## CH3OH(a) → CH3(a) + OH(a) on Ru(0001) precovered with 5.9 × 10¹⁴ CO/cm², surface cell area 1.02 nm²
harmonic transition-state theory on r2SCAN+rVV10//rev-vdW-DF2 results
remark: the same calculation in rev-vdW-DF2 missed its lab check on clean surfaces' barriers
lg(k_fwd/s⁻¹) at 200 °C: -5.9
lg(k_fwd/s⁻¹) at 300 °C: -2.4
lg(k_fwd/s⁻¹) at 400 °C: 0.0
log10 of the reverse rate coefficient in s⁻¹ per surface site at 300 °C, for unit coverages of the reacting species: -11.5
decadic logarithm of the reactive sticking coefficient at 300 °C in the absence of blocking by the layer: -9.2

## ScI3/Al(CH3)2Cl/H2 thermal ALD of Al3Sc (dosed in that order) on Al/Sc-terminated Al3Sc(111), doses: 10 Pa for 2 s then 100 Pa for 10 s then 100 Pa for 10 s, with 5 s purges
a mean-field microkinetic model on optB88-vdW//rev-vdW-DF2 (worse than guessing on published processes) results
remark: this model missed its lab check; saturation is unsure, as dense layers rebuild the surface; no growth of Al3Sc, with solid C favoured; that may be false, as this functional puts deposition too far uphill; the co-reactant alone keeps depositing its own metal
net Al growth per cycle at 300 °C: 0.011 atoms/nm²

## Ga vacancy near the GaN(1-100)/SiO2 interface, 0.6 Å from interface 2 on the GaN side, at a site with 3 N and 1 O nearest neighbours
HSE06 results
remark: one site in one model; a metastable level; includes a wider rearrangement of the stack; the carrier is trapped on other atoms nearby; not converged with the cell's size; this method missed its lab check
(+3/+2) charge transition level above the VBM of GaN: 1.09 eV
(+3/+2) charge transition level below the CBM of GaN: 2.12 eV
thermodynamic transition level ε(+3/+2) relative to the valence band maximum of amorphous SiO2: 2.36 eV
E_c − E(+3/+2), amorphous SiO2: 5.11 eV
(+2/+1) charge transition level above the VBM of GaN: 0.63 eV
(+2/+1) charge transition level below the CBM of GaN: 2.58 eV

## Zn_5/W2N(001), tetragonal β-Mo2N prototype, unterminated, adsorption only, no surface reaction
RPBE results
remark: the same calculation in r2SCAN+rVV10 missed its lab check; the surface is metastable, as it has a lower form
energy of the heaped or upright form relative to the flat-lying form: 1.08 eV

## rutile germanium(IV) oxide, Au(i) center
r2SCAN with HSE06 band edges results
remark: a lower state may be missing; spin-orbit coupling matters here, and is left out; less sure for a partly filled d or f shell; an unsure finite-size correction; the host's gap may be too narrow
(3+/4+) thermodynamic transition level above the valence band edge: 0.73 eV
(3+/4+) thermodynamic transition level below the conduction band edge: 3.03 eV
(2+/3+) thermodynamic transition level above the valence band edge: 1.22 eV
(2+/3+) thermodynamic transition level below the conduction band edge: 2.54 eV

## 4H-carborundum, Al(Si)-Al(Si) pair, both defects at cubic (k) sites of the Si sublattice, net magnetic moment 2 μB at q = 0 and 1 μB at q = -1, not the lowest-energy form but a metastable one at q = -1
HISS results
remark: the spin is unsure
ΔQ in the one-dimensional configuration coordinate diagram (0/-1): 0.73 amu^½ Å
maximum atomic displacement between charge states 0 and -1: 0.07 Å

## elementary reaction TiI4(ads) + SiCl3(ads) → TiI3(ads) + SiCl3I(ads) on the Si-terminated (021) surface of C49-TiSi2 in the a < c < b setting
rev-vdW-DF2 results
remark: this method missed its lab check; the surface itself rearranges; the barrier may be too low, as DFT didn't follow the whole path
activation barrier with respect to the separately adsorbed reactants: 1.49 eV

## (110)-oriented silicon with hydrogen surface termination outside the reaction site, band of the scissor of BH2 bonded to Ge (one mode per cell) at the reacting site after the step BH3(g) → BH2* + H* (at two bonded surface atoms (bare Ge and bare Ge)), cell area 1.3 nm²
rev-vdW-DF2 results
remark: the product may have lower forms
band position (harmonic approximation): 1085 cm-1

## Al3Y (No. 194), Y randomly substituted for Al, mean over directions with stationary atoms, defect-to-lattice-site ratio 6.2:100, or 8% of the aluminum positions
PBEsol + Kubo-Greenwood results
residual (zero-temperature) resistivity: 122 μΩ·cm
ratio of residual resistivity ρ_0 to defect content: 20 μΩ cm per % of sites

## single Ru adatom on a MoTe2 monolayer
rev-vdW-DF2 results
remark: the same calculation in r2SCAN+rVV10 missed its lab check on barriers; the adatom is metastable, as it's lower once it enters or rearranges the surface
lowest hopping diffusion barrier: 0.943 eV

## gas-phase dissociative ionization e⁻ + YCl2(NHtBu) → YCl2 + NHtBu⁺ (rearranged) + 2 e⁻
ωB97M-V//ωB97X-D3(BJ) results
remark: not checked against measurements
0 K thermochemical limit for the reaction: 9.06 eV

## reaction [CeF3(H2O)5]⁺ ⇌ [CeF3(OH)(H2O)3] + H2O + H⁺ in aqueous solution
ωB97M-V/SMD//B3LYP-D4 with no outer waters and a literature proton hydration energy results
remark: this method missed its lab check; the method's mean absolute error on like measurements is 4.1 log units
pK_a at 25 °C: 2.3
standard Gibbs energy of reaction (Δ_rG°) at 25 °C: 12.9 kJ mol⁻¹

## amorphous In-Ga-O with In:Ga = 1:1, Ga atom (bonded to 4 O; 2.95 Å from the defect) at an O vacancy holding two H (charge 0; as two H on metals; the missing O was bonded to 2 In and 1 Ga; nearest metals Ga at 1.7 Å, In at 2.2 Å, In at 2.2 Å, In at 3.6 Å and Ga at 3.7 Å)
r²SCAN results
remark: such values missed their lab check; a learned potential made the glass
⁷¹Ga QCC (C_Q): 19.8 MHz
asymmetry η_Q of the quadrupole coupling tensor: 0.35

## Al2SiO5 with an amorphous structure, reaction Si-O + HCl → Si-Cl + H-O of one molecule with one Si-O bond, a single typical 1.61 Å bond between the attacked Si (bound to 4 O) and the leaving O (bound to 2 Si, bond angle 144°)
transition-state theory on r2SCAN+rVV10 results
remark: not checked against measurements; a learned potential made the glass; other bonds change too; the search is unsure in glasses with a metal; rough, as the saddle's unstable mode wasn't resolved; includes a lasting rearrangement of the glass; no tunnelling or back reaction
log10 of the reaction rate per bond in s⁻¹ at 400 °C, in equilibrium with the gas at 1 bar: -13.9
log10 of the reaction rate per bond in s⁻¹ at 900 °C, in equilibrium with the gas at 1 bar: -5.8

## monoclinic hafnium(IV) oxide (No. 14), Cu(i)-N(O) pair, charge -1, spin 1/2, on the O site with 4 Hf at a mean 2.20 Å, about C1 symmetry, nucleus: Hf with 7 O at 2.07 to 2.29 Å and 1 Cu at 2.68 Å, 2.68 Å from the atom with the most spin
HSE06 results
remark: hardly checked against measurements for such a metal; this charge is never the stable one; the orbital term is left out, and may be large; the isotropic part lacks core polarization
Hf-177 isotropic HFCC: 37.7 MHz
¹⁷⁷Hf dipolar HFC A_dip (A∥ = A_iso + 2A_dip): 8.23 MHz

## surface reaction Pt(CH2CHCH2)2* → Pt(CH2CHCH2)(CH2CHCH)* + H* over PtSi(011), Si-terminated, axes b < a < c, with a preadsorbed Cl density of 5.7 per nm², surface cell area 1.58 nm²
RPBE//rev-vdW-DF2 results
remark: the layer rearranges into a higher form than its reference, and a lower one may exist; the barrier may be too low, as DFT didn't follow the whole path; the reactant is unbound in this method, so this means little
activation energy (E_a) relative to the adsorbed reactant state: 0.88 eV